Simulation summary

An O atom (bonded to 4 In; 3.40 Å from the defect) at an O vacancy holding one H (charge -1; as H on metal; the missing O was bonded to 3 In; nearest metals In at 1.7 Å, In at 2.3 Å, In at 2.5 Å, In at 3.0 Å and In at 3.0 Å) in amorphous In-Zn oxide (In:Zn = 2:1) was studied in LAK on r2SCAN geometries (remark: such values missed their lab check; a learned potential made the glass; the structure isn't a minimum in HSE06; it may ionize in a larger cell; metals trap two of the electrons, and in HSE06 such forms are almost never as stable as charge +1), where its ¹⁷O quadrupolar coupling constant C_Q equals 2.34 MHz.

Within PBEsol on HSE06 geometries, Mo$_\text{Al}$ in alpha-alumina (charge +2, spin 1/2, about C1 symmetry, nucleus: Al with 6 O at 1.83 to 2.00 Å, 3.58 Å from the atom with the most spin) is found to have an aluminum-27 nuclear quadrupole coupling eQV_zz/h of 3.04 MHz and a spin density integrated over the atom's Voronoi cell of 0.007 electrons.

the nickel-containing Σ = 5 (001) twist boundary in face-centred cubic Rh (substituted for Rh, areal solute concentration 2.77 atoms/nm²) was studied in r2SCAN (remark: the functionals differ on the solute's moment), where its moment on the Ni solute atom equals 0.70 Bohr magnetons.

Within harmonic transition-state theory on optB88-vdW//rev-vdW-DF2, the reaction Si2H6* → 2 SiH3* on Si-terminated IrSi(011) (axes b < a < c) precovered with 4.4 PF3 per nm² (1.57 nm² of surface per periodic cell) (remark: the same calculation in rev-vdW-DF2 missed its lab check on clean surfaces' barriers; an adsorbed state may be short-lived; only an estimate, as no saddle converged; further bonds break past the saddle) is found to have a log10(k$_{rev}$/s⁻¹) at 300 °C, per site at unit coverages of -3.9.

Vacancy-assisted diffusion of substitutional Hf on Ga sites in zincblende gallium phosphide (F$\bar{4}$3m) (path: the lowest for long-range travel, charge -2) was studied in r2SCAN (remark: not checked against measurements), where its migration energy equals 2.13 eV.

Within HSE06, a nearest-neighbor Al$_\text{Ge}$–In$_\text{Ge}$ pair in diamond-cubic germanium (Fd$\bar{3}$m) (spin state with total moment 0 μB for defect charge 0 and 1 μB for defect charge -1) (remark: the pair isn't bound at some charges; such energies were too low in their lab check) is found to have an E$_{em}$^vert (e⁻ capture, initial q = 0) of 0.51 eV, a vertical optical ionization energy, electron to the conduction band, initial charge state -1 of 0.75 eV and an E$_{abs}$ for hole photoemission to the valence band from q = 0 (vertical) of 0.28 eV.

A C atom (in C5H7CuO2; bonded to 3 H and C; one of 2 alike) of the adsorbed product of the step Cu(acac)2 → Cu(acac)* + acac* on bare (111)-oriented aluminum surface (coverage 0.91 × 10¹⁴ cm⁻²) was studied in PBEsol ΔSCF on r2SCAN+rVV10 geometries (remark: its lab check passed, but had no case like this; the product may have lower forms), where its C 1s core-level binding energy relative to E$_F$ (calibrated against one experimental peak) equals 285.42 eV.

gaseous TiClI (name: chloroiodotitanium) was studied in binary-encounter-Bethe (BEB) theory on Hartree-Fock orbitals with an ωB97M-V threshold (remark: not checked against measurements), where its maximum total EI cross section equals 11.9 Å² and its electron energy E$_{max}$ at peak ionization cross section equals 61 eV.

A Zn atom (bonded to 5 O; 2.81 Å from the defect) at interstitial H (charge +1; as a hydroxyl; nearest metals Zn at 2.4 Å, Zn at 2.6 Å, Zn at 2.8 Å, Ga at 2.9 Å and In at 3.0 Å) in amorphous In-Ga-Zn oxide (In:Ga:Zn = 1:1:2) was studied in r2SCAN (remark: such values missed their lab check; a learned potential made the glass; includes a lasting rearrangement of the glass), where its ⁶⁷Zn quadrupolar coupling constant C_Q equals 27.6 MHz and its asymmetry parameter of the nuclear quadrupole interaction equals 0.63.

An In atom (bonded to 5 O and 1 H; to 6 O without the defect; 1.90 Å from the defect) at an O vacancy holding one H (charge +1; as H on metal; the missing O was bonded to 2 In and 1 Zn; nearest metals Zn at 1.9 Å, In at 2.2 Å, In at 2.6 Å, Zn at 2.7 Å and In at 3.3 Å) in amorphous indium-zinc oxide (5:1 In:Zn) was studied in HSE06 on r2SCAN geometries (remark: such values missed their lab check, which had only other elements; a learned potential made the glass; includes a lasting rearrangement of the glass), where its QCC C_Q for In-115 equals -197 MHz.

Si–Si bond oxidation by H$_2$O$_2$ in the presence of NH$_3$ in water (SiH(OH)$_2$-SiH$_3$ cluster model of Si) (nonconcerted oxidation, 3 additional explicit H₂O, 1 M preformed etchant complex) was studied in DLPNO-CCSD(T)/CBS//B3LYP-D4 plus ωB97M-V/SMD solvation (remark: this method missed its lab check), where its ΔG‡ at 25 °C (maximum rise in G from the reactants or any prior minimum) equals 49.3 kJ/mol and its lg(k/s⁻¹) per bond from Eyring theory at 25 °C and c(preassociated etchant) = 1 mol/L equals 4.1.

Vacancy-mediated Cd diffusion in molybdenum phosphide (P$\bar{6}$m2) (on the P sublattice, in a pair with one P vacancy) was studied in PBEsol on r2SCAN geometries (remark: the same calculation in r2SCAN missed its lab check), where its activation energy for diffusion with a frozen-in vacancy concentration equals 1.76 eV.

Within rev-vdW-DF2, a single rhenium adatom on a bare MgO(100) surface (remark: the same calculation in r2SCAN+rVV10 missed its lab check on barriers; assumes that the spin changes freely along the path) is found to have a lowest hopping diffusion barrier of 0.548 eV.

A nearest-neighbor F$_\text{O}$–Hf$_\text{Ge}$ pair in hexagonal germanium dioxide (charge 0, spin 1/2, about C1 symmetry, nucleus: O with 2 Ge at 1.74 to 1.75 Å, 3.37 Å from the atom with the most spin) was studied in r2SCAN on HSE06 geometries (remark: this charge is never the stable one), where its ¹⁷O nuclear quadrupole coupling e²Qq/h equals -6.95 MHz and its spin density integrated over the atom's Voronoi cell equals 0.016 electrons.

Within DD-PBE0 on HSE06 geometries, a nearest-neighbor Zn$_\text{Ga}$–V$_\text{O}$ pair in monoclinic gallium oxide (charge 0, spin 1/2, on the O site with 3 Ga at a mean 1.91 Å and the Ga site with 6 O at a mean 2.00 Å, about C1 symmetry, nucleus: Ga with 3 O at 1.84 to 1.88 Å, with the most spin) (remark: this charge is never the stable one) is found to have a C$_Q$(⁶⁹Ga) of 17.8 MHz and a spin density integrated over the atom's Voronoi cell of 0.476 electrons.

Within r2SCAN-D4/SMD//B3LYP-D4 with no outer waters, [Ni(H$_2$O)$_6$]²⁺ + C$_6$H$_{18}$N$_4$ = [Ni(C$_6$H$_{18}$N$_4$)(H$_2$O)$_2$]²⁺ + 4 H$_2$O (aqueous) (ligand, in any protonation state: triethylenetetramine) (remark: the same calculation in ωB97M-V/SMD missed its lab check; the method's mean absolute error on like measurements is 10.1 log units) is found to have a log stability constant (log₁₀ K) at 25 °C of 27.8.

A nearest-neighbor Mg$_\text{Zr}$–Ti$_\text{Zr}$ pair in monoclinic zirconia (P2$_1$/c) (charge 0, atom: Ti with 7 O at 1.81 to 2.47 Å, part of the defect) was studied in PBEsol ΔSCF on r2SCAN geometries (remark: such values missed their lab check, which had only other elements), where its ΔE$_B$(Ti 2p) relative to Ti_Zr (q = 0) equals -0.20 eV.

Within ωB97M-V//r2SCAN+rVV10, WF$_6$/α-cristobalite SiO$_2$(101) with 4.9 Si–H nm⁻² (adsorbed as the whole molecule, 0.61 per square nanometre) (remark: not checked against measurements) is found to have a binding energy to the surface (negative if bound) of -0.27 eV.

Within r2SCAN+rVV10//rev-vdW-DF2, the reaction Si2Cl6* → 2 SiCl3* on Si-terminated tetragonal MoSi2(112) precovered with 3.2 N(CH3)2 per nm² (1.24 nm² cell) (remark: the same calculation in rev-vdW-DF2 missed its lab check on clean surfaces' barriers; the clean surface's value is doubtful; DFT didn't follow the whole path; further bonds break past the saddle) is found to have a transition-state destabilisation relative to the clean surface, both energies referenced to the gas (positive = less stable) of 1.28 eV.

A Ga atom (bonded to 4 O; 3.91 Å from the defect) at an O vacancy (charge 0; the missing O was bonded to 2 Ga and 1 Zn; nearest metals Ga at 1.7 Å, Zn at 1.7 Å, Ga at 2.4 Å, Ga at 3.2 Å and Ga at 3.5 Å) in amorphous Ga-Zn oxide (Ga:Zn = 2:1) was studied in LAK on r2SCAN geometries (remark: such values missed their lab check; a learned potential made the glass), where its ⁷¹Ga QCC (C_Q) equals 24.1 MHz.

Within r2SCAN+rVV10, the etch step (*N)Si(OH)3 + H2O(g) + H2O(g) → *NH + H2O(g) + Si(OH)4(g) (H2O breaking the last Si-N back bond, with a second H2O as the proton's relay; once the site has reacted with 2 H2O) on amorphous Si3N4 with 4.3 NH2 and 4.3 NH per nm² (at the Si that starts bonded to O at 1.63, O at 1.64, O at 1.64 and N at 1.71 Å, whose 1.71 Å bond breaks, 1.16 nm² cell) (remark: this method missed its lab check on barriers; its edge-sharing tetrahedra may be unusually reactive; one patch of a glass that a learned potential made; one site of one small amorphous model; the surface is metastable, as it has a lower form) is found to have an activation energy from the adsorbed state of 1.76 eV, a barrier height relative to the separated reactants of 0.43 eV, a transition-state energy relative to the adsorbed products of 1.72 eV and an effective barrier (largest energy rise from an earlier to a later state along the pathway, including desorption) of 1.84 eV.

Zr on Al's site next to interstitial H in wurtzite AlN (P63mc) (charge +1, spin 1/2, about Cs symmetry, nucleus: Al with 4 N at 1.88 to 1.90 Å, 3.92 Å from the atom with the most spin, mean of 2 alike) was studied in HSE06 (remark: this charge is never the stable one; the isotropic part lacks core polarization), where its smallest-magnitude principal value of the ²⁷Al hyperfine tensor equals 22.0 MHz, its aluminum-27 A-tensor principal value ranked second by magnitude equals 22.0 MHz and its principal ²⁷Al hyperfine coupling of largest magnitude equals 31.5 MHz.

Within r2SCAN+rVV10, the reaction AsH3(g) → AsH2* + H* (dissociative adsorption; AsH2 goes to the Ga atom and H to the N atom) at two top atoms that face each other across a trough (bare Ga and bare N) on unpassivated clean GaN(10$\bar{1}$0) surface (cell cross-section 1.32 nm² parallel to the surface) (remark: not checked against measurements) is found to have a reactant adsorption energy (negative if bound) of -0.87 eV and a ΔE$_{rxn}$ from the separated reactants to the product of -2.01 eV.

wurtzite AlN with Mg on 8.33% of the cation sites and Hf on 8.33% of the cation sites ((0001) film at 0% biaxial strain, one quasi-random Al40Mg4Hf4N48 cell, lowest unconstrained path found for polarization reversal in 48 formula units) was studied in HSE06 on r2SCAN+rVV10 geometries, where its calculated E$_{gap}$ (at the transition state) equals 3.90 eV.

Within optB86b-vdW on r2SCAN geometries, Cd$_\text{V}$ in divanadium nitride (P$\bar{3}$1m) (remark: not checked against measurements) is found to have a solution energy of Cd relative to bulk Cd and bulk V of 4.31 eV.

a 1T-HfS$_2$-monolayer-supported Mg5 cluster (before reaction with the surface) was studied in PBEsol (remark: the same calculation in r2SCAN+rVV10 missed its lab check; the flat form isn't level), where its total energy difference, heaped or upright configuration minus flat-lying configuration equals -0.37 eV.

Within HSE06 on r2SCAN geometries, an O atom (bonded to 2 In and 2 Zn; 2.99 Å from the defect) at an O vacancy holding one H (charge -1; as H on metal; the missing O was bonded to 3 In and 1 Zn; nearest metals In at 1.6 Å, In at 2.0 Å, Zn at 2.3 Å, In at 2.7 Å and In at 3.6 Å) in amorphous indium-zinc oxide (1:3 In:Zn) (remark: such values missed their lab check; a learned potential made the glass; it may ionize in a larger cell; metals trap two of the electrons, and in HSE06 such forms are almost never as stable as charge +1) is found to have a ¹⁷O quadrupolar coupling constant C_Q of 2.75 MHz.

A nearest-neighbor N$_\text{O}$–Si$_\text{Y}$ pair in cubic yttrium oxide (charge 0, C1 symmetry, atom: the defect's Si, with 3 O and 1 N as neighbours) was studied in r2SCAN, where its maximum eigenvalue of the atom's 3×3 on-site Hessian block (all other atoms frozen) equals 33.4 eV/Å², its on-site IFC (intermediate axis, other atoms fixed) equals 27.7 eV/Å² and its on-site force constant along the softest direction (all other atoms fixed) equals 26.7 eV/Å².

the reaction SiH$_3$N(CH$_3$)$_2$* → N(CH$_3$)$_2$* + SiH$_3$* on Si-terminated tetragonal WSi$_2$(112) precovered with 18.5 W per nm² (1.24 nm² of surface per periodic cell) was studied in r2SCAN+rVV10//rev-vdW-DF2 (remark: the same calculation in rev-vdW-DF2 missed its lab check on clean surfaces' barriers; the barrier may be too high, as the path starts above the reactants' lowest state; the layer is metastable; it binds differently on the clean surface; further bonds break past the saddle), where its transition-state destabilisation relative to the clean surface, both energies referenced to the gas (positive = less stable) equals -2.65 eV.

A Zn atom (bonded to 4 O at 1.92 to 2.06 Å) in amorphous In-Zn oxide (In:Zn = 1:1) (defect-free, quenched sample 7) was studied in LAK on r2SCAN geometries (remark: such values missed their lab check; a learned potential made the glass), where its ⁶⁷Zn quadrupolar coupling constant C_Q equals 21.7 MHz.

the reaction Pt(CH3)3Cp(g) + 8 NH3(g) → Pt(s) + 8 HCN(g) + 15 H2(g) was studied in r2SCAN+rVV10//rev-vdW-DF2 (remark: this method missed its lab check, putting depositions too far uphill), where its reaction energy (electronic) equals 18.42 eV, its reaction free energy ΔG(T = 200 °C, p$_i$ = 1 bar for each gas) equals 6.51 eV, its reaction free energy ΔG(T = 300 °C, p$_i$ = 1 bar for each gas) equals 4.72 eV and its reaction free energy ΔG(T = 400 °C, p$_i$ = 1 bar for each gas) equals 2.89 eV.

Within r2SCAN+rVV10//rev-vdW-DF2, the reaction Zr(N(CH3)2)3Cp(g) + 2 SiCl4(g) + 5 H2(g) → ZrSi2(s) + 3 CH3NCH2(g) + 5/2 C2H4(g) + 8 HCl(g) (remark: this method missed its lab check, putting depositions too far uphill) is found to have a reaction energy (electronic) of 10.81 eV, a reaction free energy ΔG(T = 200 °C, p$_i$ = 1 bar for each gas) of 6.23 eV, a reaction free energy ΔG(T = 300 °C, p$_i$ = 1 bar for each gas) of 5.31 eV and a reaction free energy ΔG(T = 400 °C, p$_i$ = 1 bar for each gas) of 4.40 eV.